Simulation summary

[r²SCAN+rVV10//rev-vdW-DF2] the reaction Si(CH3)3(OC(CH3)(CHC(CH3)(O)))* → Si(CH3)2(OC(CH3)(CHC(CH3)(O)))* + CH3* on Pt(111) (remark: not checked against measurements): reaction energy (each species adsorbed separately) = -1.31 eV
[r²SCAN+rVV10//rev-vdW-DF2] loss of one H atom from adsorbed CH2CHNCCH2 to the Co/Si-terminated CoSi2(110) surface, leaving CH2CNCCH2* and H* (remark: the same calculation in rev-vdW-DF2 missed its lab check; the surface itself rearranges): activation barrier from the adsorbed reactant = 0.80 eV
[PBEsol on r²SCAN+rVV10 geometries] anatase TiO2 with 1 Zn for Ti and 2 F for O in 16 formula units, lowest arrangement found, stress-free, space group P-4m2, the ideal anatase cell's axes a ≤ b (remark: this method missed its lab check): optical permittivity along a = 6.35, optical permittivity along b = 6.35, optical permittivity along c = 6.03
[r²SCAN on r²SCAN+rVV10 geometries] β-Si3N4 (0001) with surface densities of 6.0 nm⁻² for NH2 and 6.0 nm⁻² for NH, C atom (in a molecule with no bond to the surface; bonded to H, 2 C and Zr; one of 5 alike) of intact adsorbed ZrCp(NMe2)3, coverage 0.67 × 10¹⁴ cm⁻²: Bader charge of C (ground state) = -0.14 e, Bader charge of C (with the core hole, counting its charge) = -1.28 e, adsorbate's gain of Bader electrons with the core hole (which overstates the charge transfer) = 0.05, range of the initial-state C 1s shifts over the like atoms (highest less lowest) = 0.06 eV
[DFT-PBEsol] monoclinic ZrO2, Si_Zr, neutral charge state, relaxed off-site Si configuration: distance from Si to O (the 4th nearest O among the neighbors of Si and of its starting site) = 1.73 Å, stretching force constant between Si and O (the 4th nearest O among the neighbors of Si and of its starting site) = 10.8 eV/Å², distance from Si to O (the 5th nearest O among the neighbors of Si and of its starting site) = 2.69 Å, stretching force constant between Si and O (the 5th nearest O among the neighbors of Si and of its starting site) = -2.9 eV/Å², distance from Si to O (the 6th nearest O among the neighbors of Si and of its starting site) = 2.80 Å, stretching force constant between Si and O (the 6th nearest O among the neighbors of Si and of its starting site) = -2.6 eV/Å²
[DFT-PBEsol] diffusion of the interstitial C along the coincidence interface of Si-terminated CoSi2(111) with Si-terminated 3C-SiC(111), domain-matched at 9:13 surface unit cells, 13.9° twist, SiC carrying strains of 1.5% and 1.5% (remark: the same calculation in r2SCAN missed its lab check; an idealized interface; the defect's lowest form includes an antisite, and might come apart; some host atoms leave their sites in the lowest form): migration barrier in the easiest direction minus the bulk's = 1.31 eV, migration barrier in the easiest direction minus the bulk's, plus the segregation energy = -0.37 eV
[B3LYP-D4/C-PCM] first transition state in the aqueous cleavage of the Si-H bond of Si(SiH3)2(OH)-H (a cluster model of silicon) by HF2⁻ with NH4⁺, 3 further explicit waters, etchant at 1 mol/L, its parts already together, associative path; at this point: Si-F forms and 2 H transfers: Si-H distance (bond to the leaving group) = 1.514 Å, magnitude of the imaginary frequency = 114 cm-1, Si-F distance (forming bond) = 2.252 Å, angle between the forming bond and the bond to the leaving group = 177 degrees
[r²SCAN+rVV10] Pca2_1 HfO2 (101) slab in vacuum (8 cation layers), polar axis ∥ c, double-sided H2O adsorption at 4 per 36 Å² per face (remark: not checked against measurements; the bare film is only metastable; it may have no barrier to the lower form; some molecules are loosely bound and turn easily; sensitive to the arrangement of H; only metastable): change in ionisation energy from the bare film (from the bulk band edge, mean of both faces) = -0.62 eV